Simulation summary

transition-state theory on HSE06-D3(BJ)//r²SCAN+rVV10 predicts that the etch step (*O)3Si(OH) + HF(g) + HF(g) → (*O)3SiF + HF(g) + H2O(g) (HF replacing OH, with a second HF as the proton's relay) on amorphous SiO2 with a free OH density of 1.4 nm⁻² (at the Si atom initially coordinated to four O atoms at 1.62, 1.63, 1.65 and 1.66 Å, breaking the 1.62 Å bond, 1.45 nm² supercell) (remark: r2SCAN+rVV10 missed its lab check on barriers; a higher saddle may lie on the way; one patch of a glass that a learned potential made; one site of one small amorphous model; the surface is metastable, as it has a lower form) has a log base 10 of the per-second reaction rate constant of the adsorbed species at 25 °C of -5.2, a log base 10 of the per-second reaction rate constant of the adsorbed species at 250 °C of 3.0 and a log base 10 of the per-second reaction rate constant of the adsorbed species at 600 °C of 7.4.

transition-state theory on RPBE//r²SCAN+rVV10 predicts that the reaction H* + H* → H2(g) (recombinative desorption) at neighbouring atoms of two dimers in one row (Ge-H and Ge-H) on otherwise bare Si(001)-(2×1) (periodic surface cell, 2.36 nm²) (remark: r2SCAN+rVV10 missed its lab check on barriers; a state with two lone dangling bonds may have a lower, spin-polarized form) has a log10(k/s⁻¹) at 400 °C of 2.9, a log10(k/s⁻¹) at 600 °C of 5.3, a log10(k/s⁻¹) at 800 °C of 6.8 and a log10(k/s⁻¹) at 1000 °C of 7.8.

transition-state theory on rev-vdW-DF2//r²SCAN+rVV10 predicts that the reaction Cl* + H* → HCl(g) (recombinative desorption) at the two atoms of one dimer (Si-Cl and Si-H) on otherwise Cl-covered Si(001) with a (2×1) reconstruction (periodic surface cell, 2.36 nm²) (remark: r2SCAN+rVV10 missed its lab check on barriers; the products lie above the transition state; the saddle may be that of another motion) has a log10(k/s⁻¹) at 400 °C of -3.6, a log10(k/s⁻¹) at 600 °C of 0.5, a log10(k/s⁻¹) at 800 °C of 3.1 and a log10(k/s⁻¹) at 1000 °C of 4.8.